Computed values

We ran DFT (PBE) on Al₃CuS₃Te₂ in P6̄2m and found that its near-Fermi-level density of states (DOS, window half-width ≈ 0.2 eV) is 0.218 states/eV per atom. We ran DFT (LDA) on Hf4Si3Ge in Cmmm (on the lattice of Ti4Si3Ge) and found that its near-Fermi-level density of states (DOS, window half-width ≈ 0.2 eV) is 0.321 states/eV per atom. We ran DFT (PBEsol) on Hf₃P₂S₃ in P6̄2m (biaxially strained by +1% in the (0001) plane, cell otherwise fixed) and found that its near-Fermi-level density of states (DOS, window half-width ≈ 0.2 eV) is 0.143 states/eV per atom. When orthorhombic AsMn is calculated with DFT (PBEsol) (remark: not the ground state), the near-Fermi-level density of states (DOS, window half-width ≈ 0.2 eV) is 1.147 states/eV per atom and the largest atomic spin magnetic moment is 2.511 μ_B. Measurements on AsMn (NiAs type, P63/mmc) find an ordered moment of 3.4 μB (for Mn). We ran PBEsol+D3(BJ) on AuSn2Sb2 in C222 (-2.25% uniaxial strain along [100], other dimensions held) and found that its near-Fermi-level density of states (DOS, window half-width ≈ 0.2 eV) is 0.468 states/eV per atom. When Co₄HfNi₄Zr in Cmmm (keeping the Co₄HfZrSi₄ lattice) is calculated with DFT (PBEsol), the near-Fermi-level density of states (DOS, window half-width ≈ 0.2 eV) is 1.076 states/eV per atom, the spin polarization P close to the Fermi level is -55.94 % and the largest atomic spin magnetic moment is 1.334 μ_B. We ran WC on V2WCN2 in Amm2 and found that its near-Fermi-level density of states (DOS, window half-width ≈ 0.2 eV) is 0.145 states/eV per atom. When IrCo2Ni in Pmm2 is calculated with DFT (PBE), the near-Fermi-level density of states (DOS, window half-width ≈ 0.2 eV) is 1.099 states/eV per atom, the Fermi-surface average of vF is 2.629 10⁵ m/s, the spin polarization P close to the Fermi level is -31.89 %, the largest atomic spin magnetic moment is 1.846 μ_B, the direction-averaged Drude plasma frequency is 4.984 eV and the orientation-averaged ρλ product is 7.401 10⁻¹⁶ Ω m². When Al₃Cu in P4/mmm is calculated with PW91, the near-Fermi-level density of states (DOS, window half-width ≈ 0.2 eV) is 0.300 states/eV per atom. When PbNbO3 in Pm-3m is calculated with DFT (r2SCAN), the near-Fermi-level density of states (DOS, window half-width ≈ 0.2 eV) is 0.396 states/eV per atom. We ran vdW-DF2 on FeCo2Ni4Zn in Pmm2 and found that its near-Fermi-level density of states (DOS, window half-width ≈ 0.2 eV) is 0.808 states/eV per atom, its spin polarization P close to the Fermi level is -57.37 % and its largest atomic spin magnetic moment is 2.649 μ_B. When Nb4VN5 in P-6m2 is calculated with DFT (LDA), the near-Fermi-level density of states (DOS, window half-width ≈ 0.2 eV) is 0.145 states/eV per atom.